Calculated properties

crystal  case  theory  remark  surface-normal component of the infrared intensity per cell [km/mol]
(101)-oriented alpha-cristobalite SiO2 with 4.9 Q3 Si-OH surface sites per nm²  band of the O-H stretch of OH bonded to Hf and Si (one mode per cell) at the reacting site before the step Hf-O-H* + TiCl4 → Hf-O-TiCl3* + HCl (earlier: HfCl4 binds at O-H and loses Cl as HCl, then H2O replaces the grafted group's Cl with OH, releasing HCl (three times)), simulation cell of 1.6 nm²  PBEsol  not checked against measurements  23